DFT results

When a two-dimensional crystal of gallium mononitride is calculated with PBE0@PBE, the IP is 6.59 eV.
We ran DFT-r2SCAN on Cd$_{2}$AsI (space group P-6m2) and found that its unit cell dimension a is 4.166 angstrom, its cell parameter along the c axis is 7.304 angstrom, its ρ is 6.453 g/cm3, its mean nearest-neighbor separation is 2.921 angstrom, its shortest I–X distance (X in the first shell) is 3.264 angstrom and its distance from iodine to the furthest atom in its first coordination sphere is 3.264 angstrom.
We ran SevenNet-0 (machine-learned potential) on ordered Ta$_{0.5}$Nb$_{0.5}$P (space group Imm2) ((010) biaxial strain, ε = -1.2%) (remark: without LO-TO splitting) and found that its ω$_{max}$(Γ) is 324 cm⁻¹.
When Ga$_{2}$YN$_{3}$ (space group Immm) is calculated with DFT-PBE, the lowest zone-center optical phonon frequency (negative if imaginary) is -263.8 cm⁻¹.